Computed values

RPBE//rev-vdW-DF2 run on formation of surface-bound methylcyclopentadienyl and SiH₃ from adsorbed cyclo[C(CH₃)(SiH₃)CHCHCHCH] on the Si termination of PtSi(011) (lattice constants b < a < c) finished: transition-state energy relative to the adsorbed reactant = 1.17 eV, apparent activation energy relative to the gas-phase reactant = 0.73 eV
ωB97M-V//PBE0-D3(BJ) run on gas-phase reaction Cr(acac)3 + NH3 → Cr(NH2)(acac)2 + Hacac, acac: acetylacetonato (remark: not checked against measurements; the saddle lies below the separated products; the barrier from the reactants' complex may be much higher) finished: one-step enthalpic barrier at 298 K, measured from the isolated reactants = 130.3 kJ/mol, G_TS − ΣG(separated reactants) at 298 K and 1 bar, one step = 170 kJ/mol, G_TS − ΣG(separated reactants) at 500 K and 1 bar, one step = 198 kJ/mol, G_TS − ΣG(separated reactants) at 700 K and 1 bar, one step = 225 kJ/mol